First-principles data

- 4H-silicon carbide, Cl_C–Vac_C complex, 4H polytype, charge +2, spin 1/2, on the quasi-cubic site of C and the quasi-cubic site of C, about C1 symmetry, nucleus: C with 4 Si at 1.87 to 1.89 Å, 1.87 Å from the atom with the most spin, mean of 2 alike: HSE06 principal ¹³C hyperfine coupling constant of smallest magnitude 21.6 MHz, A(¹³C) principal value (second largest in magnitude) 22.2 MHz, ¹³C hyperfine principal value Azz (largest in magnitude) 37.4 MHz, core spin-polarisation contribution to the ¹³C Fermi contact term -4.97 MHz
- diamond (carbon), Vac_C center, charge +1, spin 1/2, about C2v symmetry, nucleus: C with 4 C at 1.53 to 1.55 Å, 2.42 Å from the atom with the most spin, mean of 2 alike: HSE06 principal ¹³C hyperfine coupling constant of smallest magnitude 22.1 MHz, A(¹³C) principal value (second largest in magnitude) 22.1 MHz, ¹³C hyperfine principal value Azz (largest in magnitude) 34.6 MHz, core spin-polarisation contribution to the ¹³C Fermi contact term -3.91 MHz